When the gas-phase dissociative ionization e⁻ + NiCl2(OH2) → NiCl2 + H2O⁺ + 2 e⁻ is calculated with r²SCAN-D4//ωB97X-D3(BJ) (remark: not checked against measurements), the E_th (thermochemical, 0 K) is 13.09 eV.

We ran B2GP-PLYP-D3(BJ)//ωB97X-D3(BJ) on the gas-phase dissociative ionization e⁻ + CuCp(SMe2) → CuCp⁺ + Me2S + 2 e⁻ (remark: not checked against measurements) and found that its E_th (thermochemical, 0 K) is 9.34 eV.

When the gas-phase dissociative electron attachment e⁻ + SeOBr → SeBr⁻ + O is calculated with CCSD(T)//ωB97X-D3(BJ) (remark: not checked against measurements), the E_th (thermochemical, 0 K) is 1.36 eV.

We ran PBE0-D3(BJ)//ωB97X-D3(BJ) on the gas-phase dissociative electron attachment e⁻ + Si(O)MeF → Si(O)Me + F⁻ (remark: not checked against measurements) and found that its E_th (thermochemical, 0 K) is 2.99 eV.

We ran B2GP-PLYP-D3(BJ)//ωB97X-D3(BJ) on the gas-phase DEA reaction POBr₃ + e⁻ → POBr₂⁻ + Br (remark: not checked against measurements) and found that its E_th (thermochemical, 0 K) is -0.97 eV.

When the gas-phase ion-pair formation e⁻ + SiH2(OMe2) → SiH2⁻ + Me2O⁺ + e⁻ is calculated with CCSD(T)//ωB97X-D3(BJ) (remark: not checked against measurements), the E_th (thermochemical, 0 K) is 9.68 eV.

When dissociative ionization of gas-phase POCl by electron impact to give PCl⁺ + O + 2e⁻ is calculated with r²SCAN-D4//ωB97X-D3(BJ) (remark: not checked against measurements), the E_th (thermochemical, 0 K) is 15.73 eV.

When the gas-phase dissociative electron attachment e⁻ + GeCl2(OtBu) → GeCl2 + OtBu⁻ is calculated with PBE0-D3(BJ)//ωB97X-D3(BJ) (remark: not checked against measurements), the E_th (thermochemical, 0 K) is 0.07 eV.

When the ionizing electron–GeCl₂(CO) collision producing GeCl₂ + CO⁺ + 2e in the gas phase is calculated with r²SCAN-D4//ωB97X-D3(BJ) (remark: not checked against measurements), the E_th (thermochemical, 0 K) is 13.97 eV.

We ran B2GP-PLYP-D3(BJ)//ωB97X-D3(BJ) on the gas-phase ion-pair formation e⁻ + RhH(CO)4 → Rh(CO)4⁺ + H⁻ + e⁻ (remark: not checked against measurements) and found that its E_th (thermochemical, 0 K) is 9.11 eV.

When dissociative electron capture by SrCl to give Sr + Cl⁻ in the gas phase is calculated with r²SCAN-D4//ωB97X-D3(BJ) (remark: not checked against measurements), the E_th (thermochemical, 0 K) is 1.04 eV.

We ran ωB97M-V//ωB97X-D3(BJ) on the gas-phase ion-pair dissociation e⁻ + CH₂CN → CH₂C⁻ + N⁺ + e⁻ (parent molecule: cyanomethyl radical) (remark: not checked against measurements) and found that its E_th (thermochemical, 0 K) is 20.48 eV.

When dissociative electron attachment to gas-phase SnCl₃(O₂CH) yielding Cl⁻ and SnCl₂(O₂CH) is calculated with r²SCAN-D4//ωB97X-D3(BJ) (remark: not checked against measurements), the E_th (thermochemical, 0 K) is -0.16 eV.

We ran ωB97M-V//ωB97X-D3(BJ) on the gas-phase ion-pair formation e⁻ + MgCl(OiPr) → Mg(OiPr)⁺ (rearranged) + Cl⁻ + e⁻ (remark: not checked against measurements) and found that its E_th (thermochemical, 0 K) is 8.30 eV.

When the gas-phase DEA reaction GaHI + e⁻ → GaI⁻ + H is calculated with CCSD(T)//ωB97X-D3(BJ) (remark: not checked against measurements), the E_th (thermochemical, 0 K) is 0.53 eV.

When the gas-phase dissociative ionization e⁻ + Ni(CO)2(NCMe) → Ni(CO)(NCMe)⁺ + CO + 2 e⁻ (NCMe: acetonitrile) is calculated with B2GP-PLYP-D3(BJ)//ωB97X-D3(BJ) (remark: not checked against measurements; the double hybrid and the other functionals disagree), the E_th (thermochemical, 0 K) is 9.23 eV.